First-principles data

Within PBE0-D3(BJ), gaseous SbCl3(SMe2) is found to have a closest Sb-Cl separation between the central atom and its ligands of 2.349 Å, a maximum Sb-Cl distance between the central atom and its ligands of 2.378 Å, a Sb-S bond distance, center to ligand of 3.088 Å, an intrinsic atomic orbital charge on the central Sb of 1.04 e and a Bader charge of the central Sb atom of 1.60 e.